Computed values

Fm-3m Tl2PtCl6(111) on Fm-3m BaF2(111) by r2SCAN+rVV10 => work of separation 0.297 J m⁻², closest atomic contact across the interface 2.73 angstrom, interface dipole 0.294 eV